Calculated properties

We ran LAK on TaRhNi in P63/mmc (remark: doubtful) and found that its D(E) averaged from about 0.2 eV below to about 0.2 eV above EF is 0.392 states/eV per atom. We ran r2SCAN on Rb2HCl in P4/mmm and found that its bulk modulus is 15 GPa. We ran vdW-DF on intermetallic Sc2Pb in P63/mmc and found that its computed bandgap energy is 0.00 eV. We ran HSE06 on barium gallium silicide (BaGa3Si) in I4mm and found that its D(E) averaged from about 0.4 eV below to about 0.4 eV above EF is 0.205 states/eV per atom, its polycrystalline shear modulus in the Voigt-Reuss-Hill approximation is 38.06 GPa, its modulus of elasticity (Hill average) is 93.45 GPa, its elastic stiffness c11 is 87.73 GPa, its elastic stiffness c12 is 50.52 GPa and its elastic stiffness c13 is 32.47 GPa.